Simulation summary

α-cristobalite SiO2(101) with 4.9 single silanols per nm², band of the Ta-O stretch of OH bonded to Ta (the lower in wavenumber of 2 such; one mode per cell) at the reacting site before the step Ta-O-H* + HfCl4 → Ta-O-HfCl3* + HCl (earlier: TaCl5 binds at O-H and loses Cl as HCl, then H2O replaces the grafted group's Cl with OH, releasing HCl (four times)), 1.6 nm² cell by r2SCAN+rVV10 (remark: not checked against measurements) => infrared intensity (per cell, field normal to the surface) 20 km/mol
defect complex of an oxygen vacancy and an added hydrogen atom near the a-HfO2/a-SiO2 heterointerface, within non-crystalline SiO2, 0.8 Å from interface no. 1 by HISS (remark: one site in one model; includes a wider rearrangement of the stack; not checked against measurements) => binding energy (positive if bound) relative to a free H atom (charge -1 before and after) 4.52 eV
silicon (100) surface in the 2×1 reconstruction with one hydrogen atom at each end of every dimer, etch step (*Si)2(*SiH)SiH + H(g) → (*Si)(*SiH)SiH2 + *Si• (H• breaking the Si-Si back bond; biaxially strained by -2%), lateral cell size: 1.14 nm² by r2SCAN+rVV10 => length of the new Si-H bond in the product 1.50 Å
homogeneous gas-phase protolytic reaction between BBr3 and H2O2 producing BBr2OOH and HBr by transition-state theory with Eckart tunneling on PBE0-D3(BJ)//ωB97X-D3(BJ) (remark: the same calculation in ωB97M-V missed its lab check on rates) => log10 of the rate constant in cm³ molecule⁻¹ s⁻¹ (100 °C, high-pressure limit) -18.1, log10 of the rate constant in cm³ molecule⁻¹ s⁻¹ (200 °C, high-pressure limit) -17.2, log10 of the rate constant in cm³ molecule⁻¹ s⁻¹ (300 °C, high-pressure limit) -16.6, log10 of the rate constant in cm³ molecule⁻¹ s⁻¹ (400 °C, high-pressure limit) -16.2
amorphous In-Ga-Zn oxide (In:Ga:Zn = 1:2:1), H atom (of a hydroxyl; nearest O at 0.971 and 2.40 Å; its O has In at 2.17 Å (which has 5 O), In at 2.26 Å (6 O), Zn at 2.26 Å (5 O)) at interstitial H (charge +1; as a hydroxyl; nearest metals In at 2.6 Å, Zn at 2.7 Å, In at 2.8 Å, Zn at 2.9 Å and In at 3.0 Å) by r2SCAN (remark: such values missed their lab check, which had only other elements; a learned potential made the glass) => quadrupole coupling C_Q of ²H 0.285 MHz, field-gradient asymmetry η 0.04
the reaction H2O* → OH* + H* on Mo(110) precovered with 4.5 N(CH3)2 per nm², 1.12 nm² cell by optB88-vdW//rev-vdW-DF2 (remark: the same calculation in rev-vdW-DF2 missed its lab check on clean surfaces' barriers; the layer rearranges into a higher form than its reference, and a lower one may exist) => activation barrier from the adsorbed reactant 0.38 eV, reverse activation barrier from the separately adsorbed products 1.84 eV
wurtzite GaN (space group P63mc), Sn on Ga's site next to a vacancy of Ga, charge 0, spin 1, about Cs symmetry, nucleus: Ga with 4 N at 1.93 to 1.95 Å, 1.93 Å from the atom with the most spin, mean of 2 alike by PBEsol on HSE06 geometries => quadrupole coupling eQVzz/h of ⁶⁹Ga 10.7 MHz, net spin on the atom (in its Voronoi cell) -0.001 electrons
the reaction H2* → 2 H* on Si-terminated tetragonal WSi2(112) precovered with 8.0 Cl per nm², 1.24 nm² cell by harmonic transition-state theory on optB88-vdW//rev-vdW-DF2 (remark: the same calculation in rev-vdW-DF2 missed its lab check on clean surfaces' barriers; the layer has a lower arrangement that the search missed; the surface itself rearranges; may include a further rebuilding of the surface; the saddle is mainly another motion than the bond's breaking) => log10 of the reaction probability per collision from the gas (300 °C, if the layer doesn't block it) -7.5
4-cation-layer rutile (P42/mnm) GeO2(110) slab in vacuum, 2×1 slab, coverage of 4 HF per 36 Å² on each face by r2SCAN+rVV10 (remark: not checked against measurements; some molecules are loosely bound and turn easily; sensitive to the arrangement of H; the k-mesh can miss a band edge) => electron affinity (from the bulk band edge, mean of both faces) 6.03 eV
amorphous ternary oxide containing gallium and zinc in a mole ratio of 1 to 2, O atom (bonded to 1 Ga and 3 Zn; 3.24 Å from the defect) at interstitial H (charge -1; as a hydroxyl; nearest metals Ga at 2.3 Å, Zn at 2.4 Å, Ga at 2.6 Å, Ga at 2.7 Å and Zn at 2.8 Å) by r2SCAN (remark: such values missed their lab check; a learned potential made the glass; it may ionize in a larger cell; metals trap two of the electrons, and in HSE06 such forms are almost never as stable as charge +1) => quadrupole coupling C_Q of ¹⁷O 2.79 MHz, field-gradient asymmetry η 0.57
the reaction Ru(cymene)(tmm)* + O* → Ru(cyclo[C(C(CH3)2)CHCHC(CH3)CHCH])(tmm)* + OH* on Ru(0001) precovered with 7.5 O per nm², 1.59 nm² cell, cymene: p-cymene, tmm: trimethylenemethane by r2SCAN+rVV10//rev-vdW-DF2 (remark: the same calculation in rev-vdW-DF2 missed its lab check on clean surfaces' barriers) => activation barrier from the separately adsorbed reactants 1.48 eV
In-Ga-Zn oxide (amorphous, 1:1:4 metal atomic ratio), Zn atom (with a share of the trapped electrons; neighbours O at 1.97, 2.05 and 2.07 Å; nearest metal Zn at 2.50 Å; 1.58 Å from the defect) at an O vacancy with one H 2.9 Å away (charge -1; as H on metal; the missing O was bonded to 4 Zn; the metals nearest to the vacant site are Zn at 1.1 Å, Zn at 1.6 Å, Zn at 2.2 Å, Zn at 3.2 Å and Zn at 3.3 Å) by HSE06 ΔSCF on r2SCAN geometries (remark: not checked against measurements; a learned potential made the glass; metals trap two of the electrons, and in HSE06 such forms are almost never as stable as charge +1; includes a lasting rearrangement of the glass; without the cell's charged background, about 0.2 eV higher per unit of positive charge) => core-level Zn 2p binding-energy shift (relative to its element's mean in the defect-free film) 0.03 eV
gaseous Zr2(C6H15NSi)2(NMe2)4 in the saturated vapor over solid Zr2(C6H15NSi)2(NMe2)4 (C6H15NSi has SMILES CC[Si]([N-2])(CC)CC), molecular solid, P21/c, 2 f.u. per primitive cell, assumed isostructural with the titanium analogue by r2SCAN-D4//rev-vdW-DF2 (remark: the same calculation in rev-vdW-DF2 missed its lab check on differences between like compounds; melting and decomposition are ignored; this method overstates metal-organics' vapor pressures, on average over tenfold) => mole fraction (at the temperature where the vapor pressure is 1 Torr) 1
gas-phase dissociative ionization e⁻ + ZnMe(iBu) → Zn(iBu) + CH3⁺ + 2 e⁻ by CCSD(T)//ωB97X-D3(BJ) (remark: not checked against measurements) => thermochemical threshold energy at 0 K 12.97 eV
Ru(0001)/a-Al2O3/Ru(0001), Ru atom (bonded to 9 Ru at 2.56 to 2.73 Å and 1 Al at 2.60 Å; in the electrode's outer plane) in a stack by LAK ΔSCF on r2SCAN geometries (remark: atoms' shifts narrowly missed their lab check; one small model of the interface; the stack has a lower, rebuilt form) => difference of the Ru 3d binding energy from that of gaseous RuO4 (the solid's counted from the Fermi level, and the gas's from the vacuum level) -15.72 eV, core-level Ru 3d binding-energy shift (relative to the mean line inside the electrode) -0.48 eV
bilayer of GaSe-type In2SSe (S-In-In-Se from the bottom) on GaSe-type In2SSe (Se-In-In-S from the bottom) in AbbA AccA stacking, anion positions in capital letters, lowest atomic plane first by rev-vdW-DF2 (remark: not checked against measurements; sensitive to the choice of valence shells) => energy relative to AbbA BaaB stacking 92.22 meV per unit cell, interlayer spacing between the facing atomic planes 3.698 Å
HfI3 adsorbate on the Hf/N-terminated HfN(100) facet by RPBE//rev-vdW-DF2 (remark: the same calculation in rev-vdW-DF2 missed its lab check on binding energies) => harmonic free energy of adsorption at 10 Pa (200 °C) -1.41 eV, harmonic free energy of adsorption at 10 Pa (300 °C) -1.12 eV, harmonic free energy of adsorption at 10 Pa (400 °C) -0.83 eV
amorphous In2O3, O atom (bonded to 4 In; 3.24 Å from the defect) at an O vacancy (charge 0; the missing O was bonded to 4 In; nearest metals In at 1.9 Å, In at 2.1 Å, In at 2.3 Å, In at 2.8 Å and In at 3.9 Å) by r2SCAN (remark: not checked against measurements; a learned potential made the glass; the structure isn't a minimum in HSE06; it may ionize in a larger cell; with the core hole its sign may differ) => initial-state O 1s binding-energy shift (relative to its element's mean in the defect-free film) 0.14 eV, initial-state O 1s binding-energy shift (relative to the same atom without the defect) -0.05 eV
orthorhombic NiSi (space group Pnma), randomly distributed substitutional Pd on Ni sites, 24% of Ni sites, equivalent to 12.0 per 100 total lattice sites by r2SCAN on PBEsol geometries => rough share of the projected density of states at the Fermi level (on Ni) 66 %, rough share of the projected density of states at the Fermi level (on Si) 21 %, rough share of the projected density of states at the Fermi level (on Pd) 13 %
Hf(NMe2)4 adsorbed on GaAs(110), with one OH on each top Ga and one H on each top As, adsorbed without dissociation, 0.74/nm² by r2SCAN+rVV10 (remark: the surface is metastable, as it has a lower form; at best metastable, as a reacted form is lower in r2SCAN+rVV10; a bond of the surface opens) => shortest bond from adsorbate Hf to surface O 2.15 Å, shortest bond from adsorbate N to surface Ga 1.95 Å, largest change in Hf-N bond length on adsorption 0.308 Å, largest change in C-N bond length on adsorption 0.030 Å
amorphous-phase InGaZnO4, In atom (bonded to 6 O; to 5 O without the defect; 3.49 Å from the defect) at an O vacancy with one H 2.7 Å away (charge -1; as H on metal; the missing O was bonded to 1 In and 2 Zn; the metals nearest to the vacant site are Zn at 1.2 Å, Zn at 1.8 Å, In at 2.3 Å, Ga at 2.9 Å and Ga at 2.9 Å) by LAK on r2SCAN geometries (remark: such values missed their lab check, which had only other elements; a learned potential made the glass; metals trap two of the electrons, and in HSE06 such forms are almost never as stable as charge +1) => quadrupole coupling C_Q of ¹¹⁵In -319 MHz
NHN on the (100) surface of iridium by rev-vdW-DF2 (remark: this method missed its lab check) => formation energy (against NH3(g) and H2(g)) 0.74 eV
hydrogenated a-Si containing 10 atomic percent hydrogen (represented by H12Si108), reaction Si-H + HBr → Si-Br + H2 of one molecule with one Si-H bond, bond with min. E_TS among those tested by PBE0-D3(BJ) on r2SCAN+rVV10 geometries (remark: barely checked against measurements; a learned potential made the glass; probably about 0.2 eV too low, to judge by coupled cluster on molecules; the molecule may have easier ways to react; a higher saddle may lie on the way) => activation barrier (from the molecule's lowest state beside the bond) 0.18 eV
scandium-doped R3m InGaZnO4 with a dopant concentration of 1.4×10²¹ cm⁻³ (11.1% of the gallium sites), crystal with separate Ga and Zn layers, neutral dopants in a periodic supercell, undoped r2SCAN lattice parameters, without SOC by TASK on r2SCAN geometries (remark: the same calculation in HSE06 missed its lab check) => calculated change in the band gap on doping (between the host-like band edges) 0.134 eV